AlN, Sc_Al–V_N center, charge -2, spin 1/2, about C1 symmetry, nucleus: N with 4 Al at 1.86 to 1.97 Å, 3.53 Å from the atom with the most spin by PBEsol on HSE06 geometries => isotropic ¹⁴N hfcc 25.1 MHz, ¹⁴N dipolar HFCC A_dip (A∥ = A_iso + 2A_dip) 2.17 MHz, net unpaired spin inside the atomic Voronoi polyhedron 0.057 electrons
α-Al2O3 (space group #167), Nb_Al, charge 0, spin 1, about C3 symmetry, nucleus: Nb with 6 O at 2.04 to 2.13 Å, part of the defect and with the most spin by r²SCAN on HSE06 geometries (remark: transition-metal guests' couplings missed their lab check; much of the isotropic part may be the PAW potential's error; the PAW potential put a test molecule's isotropic part far off; the orbital term is left out, and may be large; in a test radical the isotropic part was over 25% off the all-electron value) => isotropic part of the ⁹³Nb hyperfine tensor -269 MHz
Cl transfer to the surface (MoCl4* → MoCl3* + Cl*) on the Si-terminated Mo3Si(110) slab with a preadsorbed I layer of 5.9 atoms nm⁻², cell cross-section 1.35 nm^2 by harmonic transition-state theory on RPBE//rev-vdW-DF2 (remark: may be too fast, as any rise to the separated fragments isn't counted; the reactant is unbound in this method, so this means little) => log10 kf(200 °C) in s⁻¹ -4.7, log10 kf(300 °C) in s⁻¹ -1.9, log10 kf(400 °C) in s⁻¹ 0.1
amorphous In-Ga-Zn-O (In:Ga:Zn = 3:1:1), 12 O atoms (those within 4 Å of the defect) at an O vacancy (charge 0; the missing O was bonded to 3 In and 1 Zn; nearest metals In at 1.8 Å, In at 2.1 Å, Zn at 2.4 Å, In at 2.4 Å and Ga at 2.9 Å) by DFT (r2SCAN) (remark: not checked against measurements; a learned potential made the glass) => initial-state contribution to the mean oxygen 1s binding-energy shift from the same atoms in the absence of the defect 0.31 eV
monoclinic HfO2 (space group #14), N_O–Zr_Hf center, charge -1, on the O site with 4 Hf at 2.14 to 2.25 Å, atom: N with 3 Hf at 2.10 to 2.16 Å, 1 Zr at 2.17 Å and 4 O at 2.58 to 2.70 Å, part of the defect by HSE06 ΔSCF on r²SCAN geometries (remark: such values missed their lab check) => ΔEB(N 1s) relative to N_O (q = -1) 0.01 eV
MgO, Sc_Mg–Sc_Mg center, charge +1, spin 1/2, about D2h symmetry, nucleus: O with 4 Mg at 2.06 to 2.16 Å and 2 Sc at 2.15 to 2.16 Å, 2.15 Å from the atom with the most spin, mean of 2 alike by DD-PBE0 on HSE06 geometries => Fermi contact hyperfine coupling a_iso of ¹⁷O 3.78 MHz, axial component of the ¹⁷O hyperfine tensor, (A∥ − A_iso)/2 -4.45 MHz, net unpaired spin inside the atomic Voronoi polyhedron 0.048 electrons
the reaction Ir(MeCp)(cod)* → Ir(MeCp)* + cod* on Ir(211) precovered with 5.5 H per nm², 1.82 nm² cell, cod: 1,5-cyclooctadiene by harmonic transition-state theory on r²SCAN+rVV10//rev-vdW-DF2 (remark: the same calculation in rev-vdW-DF2 missed its lab check on clean surfaces' barriers; the barrier may be far too high, as the path may not begin at the reactant's lowest pose; a lower path may have been missed; any barrier to entering the layer is left out; may be too fast, as any rise to the separated fragments isn't counted) => log10(reaction probability per collision from the gas) at 300 °C, site blocking by the layer ignored 0.0
dissociation of adsorbed H2O into adsorbed OH and H on the Rh(211) surface precovered with 1.7 MeCp ligands per nm², cell cross-section 1.78 nm^2 by RPBE//rev-vdW-DF2 (remark: the layer has a lower arrangement that the search missed; counts from the reactant's rearranged layer; any barrier to entering the layer is left out) => transition-state energy referenced to the vapour-phase reactant 0.75 eV
gas-phase ion-pair formation e⁻ + Cu(acac)(NMe3) → Cu(NMe3)⁺ + acac⁻ + e⁻, acac: acetylacetonato by ωB97M-V//ωB97X-D3(BJ) (remark: not checked against measurements) => thermodynamic threshold (T = 0 K) 6.85 eV
cubic Nb (space group #229), osmium diffusion via vacancies, substitutional on the Nb site, paired with V_Nb by DFT (r2SCAN) => osmium Bader net charge in the minimum-energy state -1.94 e, magnetic moment of the osmium atom in the minimum-energy configuration 0 μB, relaxation volume in the lowest-energy state -13.1 Å^3, nearest osmium-niobium separation in the lowest-energy state 2.77 Å
baddeleyite (ZrO2), N_O–Y_Zr center, defect charge +3, S = 1/2, O position (3 × Zr, d_avg = 2.09 Å), ~C1 point symmetry by DD-PBE0 on HSE06 geometries => total spin-up minus spin-down population of the N atoms 0.64 electrons, total spin-up minus spin-down population of the O atoms 0.35 electrons, total spin-up minus spin-down population of the Y atoms 0.00 electrons, total spin-up minus spin-down population of the Zr atoms 0.01 electrons
amorphous indium gallium oxide with an atomic In:Ga ratio of 1:2, Ga atom (bonded to 5 O; 3.96 Å from the defect) at interstitial H (charge -1; as a hydroxyl; nearest metals Ga at 2.5 Å, In at 2.7 Å, Ga at 2.8 Å, Ga at 3.0 Å and In at 3.1 Å) by DFT (r2SCAN) (remark: not checked against measurements; a learned potential made the glass; metals trap two of the electrons, and in HSE06 such forms are almost never as stable as charge +1; without the cell's charged background, about 0.2 eV higher per unit of positive charge; with the core hole its sign may differ) => Ga 1s binding energy shift without final-state effects, relative to the Ga average in the defect-free film -0.20 eV, defect-induced initial-state shift in the Ga 1s binding energy of the same atom 0.01 eV